First-principles data

SiO2(101) (α-cristobalite, 4.9 single silanols/nm²), reaction Ge-O-H* + ZnEt2 → Ge-O-ZnEt* + C2H6 (next cycle's ligand exchange; following O-H* + GeCl4 → O-GeCl3* + HCl and then O-GeCl3* + H2O → O-GeCl2(OH)* + HCl and then O-GeCl2(OH)* + H2O → O-GeCl(OH)2* + HCl and then O-GeCl(OH)2* + H2O → O-Ge(OH)3* + HCl; the grafted Ge is bonded to one O of the surface), slab area 1.63 nm² per cell by HSE06-D3(BJ)//r2SCAN+rVV10 with a ωB97M-V cluster correction (remark: not checked against measurements) => E_ads before reaction (negative = bound) -0.78 eV